Simulation summary

Within PBE, MnS2 (space group Fd-3m) (+1.5% uniaxial strain along [111]) is found to have a total magnetic moment per atom of 0.96 Bohr magnetons per atom. Within r2SCAN, Fe$_{2}$SeTe (space group Pmmn, orthorhombic) (uniaxial strain ∥ [001]: -2.4%) is found to have a total magnetic moment per atom of 1.13 Bohr magnetons per atom. Within PBEsol, VNbO$_{4}$ (space group Pmn2$_{1}$, orthorhombic) (uniaxial strain ∥ [010]: +0.75%) is found to have a total magnetic moment per atom of 0.32 Bohr magnetons per atom. Al$_{2}$TiRu (space group Fm$\bar{3}$m, cubic) (same cell size and shape as RuNiAl$_{2}$) was studied in PBE, where its total magnetic moment per atom equals 0.11 Bohr magnetons per atom. Within PBE, GdHf2Ge2 (space group I4/mmm) is found to have a total magnetic moment per atom of 1.42 Bohr magnetons per atom. AgRu3Si2 (space group P6/mmm) was studied in PBE, where its total magnetic moment per atom equals 0.38 Bohr magnetons per atom. NbRuBa$_{2}$O$_{6}$ (space group P4/mmm, tetragonal) (P = 1.5 GPa) was studied in SCAN, where its total magnetic moment per atom equals 0.01 Bohr magnetons per atom. Within PBE, a sheet of TiBr3 (+1.5% uniaxial strain along a shortest lattice vector) is found to have a total magnetic moment per atom of 0.25 Bohr magnetons per atom. Co$_{2}$Ta (space group Fd$\bar{3}$m, cubic) (same cell size and shape as TaV$_{2}$) was studied in PBE (remark: doubtful), where its total magnetic moment per atom equals 0.00 Bohr magnetons per atom. Within PBEsol, CdZnMn4O8 (space group F222) (+3% biaxial strain in the (001) plane) is found to have a total magnetic moment per atom of 0.00 Bohr magnetons per atom. PtNi (space group P3m1, trigonal) (ε$_{biax}$ = +1.6% in the (11$\bar{2}$0) plane) was studied in PBE, where its total magnetic moment per atom equals 0.50 Bohr magnetons per atom. In experiments on unstrained PtNi (disordered, Fm-3m), the saturation moment per atom is 0.25 μB (disordered, vibrating sample magnetometer). VLiF$_{3}$ (space group R$\bar{3}$, rhombohedral) (ε$_{biax}$ = +0.5% in the (0001) plane) was studied in WC, where its total magnetic moment per atom equals 0.00 Bohr magnetons per atom. molysite (FeCl3) (space group R-3) was studied in HSEsol, where its total magnetic moment per atom equals 0.00 Bohr magnetons per atom. Within rev-vdW-DF2, Cr$_{2}$PbSiO$_{6}$ (space group P4mm, tetragonal) (same cell size and shape as PbCr$_{2}$GeO$_{6}$) is found to have a total magnetic moment per atom of 0.40 Bohr magnetons per atom. Within vdW-DF-cx, Cr$_{2}$VNb$_{4}$N$_{7}$ (space group C2/m, monoclinic) (remark: doubtful) is found to have a total magnetic moment per atom of 0.22 Bohr magnetons per atom. calcite-type FeBO$_{3}$ ([0001] axis strained by +1.6%, remaining dimensions unchanged) was studied in r2SCAN (remark: not the ground state), where its total magnetic moment per atom equals 1.00 Bohr magnetons per atom. Sb2MnFeO6 (space group R3) was studied in PBE, where its total magnetic moment per atom equals 0.10 Bohr magnetons per atom. Within LDA, NiPtFeMn (space group P4mm, tetragonal) is found to have a total magnetic moment per atom of 1.80 Bohr magnetons per atom. Within PBEsol, CoKF$_{3}$ (space group P4/mmm, tetragonal) is found to have a total magnetic moment per atom of 0.00 Bohr magnetons per atom. W$_{2}$CoTa (space group F$\bar{4}$3m, cubic) (ε$_{biax}$ = +3% in the (001) plane) was studied in r2SCAN+rVV10 (remark: not the ground state), where its total magnetic moment per atom equals 0.46 Bohr magnetons per atom. Sn$_{4}$CrLa (space group Pmma, orthorhombic) was studied in PBE, where its total magnetic moment per atom equals 0.00 Bohr magnetons per atom. L12-ordered PdFe$_{3}$ was studied in PBE, where its total magnetic moment per atom equals 2.08 Bohr magnetons per atom. Within LDA+U, MnSnTa2O8 (space group C2/m) (spins alternating (010) planes) is found to have a total magnetic moment per atom of 0.00 Bohr magnetons per atom. Within PBE, InNiIrMn (space group F$\bar{4}$3m, cubic) is found to have a total magnetic moment per atom of 1.12 Bohr magnetons per atom. Ga2MnO5 (space group Cmcm) was studied in r2SCAN, where its total magnetic moment per atom equals 0.38 Bohr magnetons per atom. CrNiO$_{4}$ (space group Cmcm, orthorhombic) (uniaxial strain ∥ [100]: +0.5%) was studied in PBEsol, where its total magnetic moment per atom equals 0.33 Bohr magnetons per atom. Within PBE, roaldite (Fe$_{4}$N) (in the ferromagnetic phase) is found to have a total magnetic moment per atom of 2.00 Bohr magnetons per atom. Experiment gives Fe4N (γ', Pm-3m) a saturation moment per atom of 1.76 μB (low temperature). HfV3N4 (space group Cmmm) (on the lattice of HfTi3N4) was studied in r2SCAN, where its total magnetic moment per atom equals 0.68 Bohr magnetons per atom. Within PBEsol, VInSe$_{4}$ (space group P2$_{1}$/c, monoclinic) (uniaxial strain ∥ [010]: +0.5%) is found to have a total magnetic moment per atom of 0.24 Bohr magnetons per atom. SnNiLa$_{2}$O$_{6}$ (space group P2$_{1}$/c, monoclinic) (ferromagnetic (001) planes stacked antiferromagnetically) was studied in vdW-DF-C09, where its total magnetic moment per atom equals 0.00 Bohr magnetons per atom. Within PBEsol, PdCo3 (space group Fm-3m) is found to have a total magnetic moment per atom of 1.43 Bohr magnetons per atom. V$_{2}$SbAsS$_{6}$ (space group Cm, monoclinic) was studied in PBE+D3(BJ), where its total magnetic moment per atom equals 0.40 Bohr magnetons per atom.